First-principles data

DFT-r2SCAN gives Na3(CO3)Cl (R-3c) a nearest neighbours (C–O) of 1.29 Å, a nearest neighbours (Na–O) of 2.36 Å and a nearest neighbours (Na–Cl) of 2.76 Å.
DFT-r2SCAN predicts that rhombohedral Sc-Rh-Ir-Ga compound Sc4RhIr2Ga (R-3m, No. 166) has a nearest neighbours (Sc–Rh) of 2.76 Å, a nearest neighbours (Sc–Ir) of 2.78 Å and a nearest neighbours (Sc–Ga) of 2.83 Å.
DFT-r2SCAN predicts that La2ZnGa7 (P-4m2) has a nearest neighbours (Ga–Ga) of 2.47 Å, a nearest neighbours (Zn–Ga) of 2.58 Å and a nearest neighbours (La–Ga) of 3.35 Å.
DFT-r2SCAN gives monoclinic Sr-Ga-Sn compound Sr3GaSn3 (C2/m, No. 12) a nearest neighbours (Ga–Sn) of 2.80 Å, a nearest neighbours (Sn–Sn) of 2.95 Å, a nearest neighbours (Sr–Sn) of 3.25 Å and a nearest neighbours (Sr–Ga) of 3.42 Å.